Simulation summary

Calculations on Bi2S2Te (C2/m) (+0.75% strain applied along the [100] axis) with r2SCAN+D3(BJ) yield a lowest zone-center optical phonon frequency (negative if imaginary) of 44.04 cm⁻¹. With PET-OMAD-S (machine-learned potential), we obtain for SrAg2SiS3Se (P1) (on the lattice of BaAg2SiS3Se) a lowest zone-center optical phonon frequency (negative if imaginary) of 40.97 cm⁻¹.